Within r2SCAN, Sn4Ir2Sr3 (C2/m) is found to have an orbital-resolved DOS at EF for Sr 4d (eV⁻¹ per Sr atom) of 0.45, an orbital-resolved DOS at EF for Ir 5d (eV⁻¹ per Ir atom) of 0.59, an orbital-resolved DOS at EF for Sn 5s (eV⁻¹ per Sn atom) of 0.040 and an orbital-resolved DOS at EF for Sn 5p (eV⁻¹ per Sn atom) of 0.40.